Simulation summary

two-layer PtS2 in antiparallel alignment with one layer translated half the way from AbC AcB to AbC BaC stacking, sites lettered from the bottom, anions in capitals, in an applied vertical field D/ε0, positive upward, atoms held fixed; LDA (remark: not checked against measurements); energy relative to AbC AcB stacking in an applied field of 2 V/nm: 31.62 meV per unit cell